Calculated properties

With TASK, we obtain for CdBaOPo (space group P6_3mc, #186) (+2.25% biaxial strain parallel to (10-10), zero out-of-plane strain) a theoretical band gap of 1.95 eV.

With rigid-ion Morse (force field), we obtain for MgGe4O9 (space group C2, #5) a lowest optical phonon at the zone centre (negative if imaginary) of -106.5 cm⁻¹.

With PBEsol, we obtain for Al2AuAgSe4 (space group I-4, #82) a theoretical smallest direct gap of 0.538 eV.

Calculations on Sr4TeSe3 (space group R-3m) with r²SCAN yield a volume of 32.5 Å³ per atom.